DFT results

Calculations on IrI3(ads) → IrI2(ads) + I(ads) on Si-terminated IrSi(011) (axes b < a < c) with harmonic transition-state theory on rev-vdW-DF2 (remark: this method missed its lab check on barriers) yield a log10 of the forward rate constant in s⁻¹ (200 °C) of 8.2, a log10 of the forward rate constant in s⁻¹ (300 °C) of 8.9, a log10 of the forward rate constant in s⁻¹ (400 °C) of 9.4 and a log10 of the backward rate constant in s⁻¹ (300 °C, per site at unit coverages) of 5.0.

Calculations on CH$_2$CH* → CH$_2$C* + H* on Si-terminated TiSi(210) (b < c < a) with harmonic transition-state theory on r2SCAN+rVV10//rev-vdW-DF2 (remark: the same calculation in rev-vdW-DF2 missed its lab check on barriers) yield a log10 of the forward rate constant in s⁻¹ (200 °C) of 4.4, a log10 of the forward rate constant in s⁻¹ (300 °C) of 6.0, a log10 of the forward rate constant in s⁻¹ (400 °C) of 7.1 and a log10 of the backward rate constant in s⁻¹ (300 °C, per site at unit coverages) of 8.1.